{"formula": "a-InGaZnO4 at a low density of 4.75 g/cm³", "case": "In atom (bonded to 5 O; to 4 O without the defect; 3.38 Å from the defect) at interstitial H (charge +1; as a hydroxyl; nearest metals Ga at 2.3 Å, Ga at 2.6 Å, In at 2.7 Å, Ga at 2.9 Å and Ga at 3.1 Å)", "xc": "r2SCAN", "remark": "such values missed their lab check, which had only other elements; a learned potential made the glass; includes a lasting rearrangement of the glass", "quadrupole coupling constant C_Q of ¹¹⁵In [MHz]": -158, "EFG asymmetry parameter η": 0.45}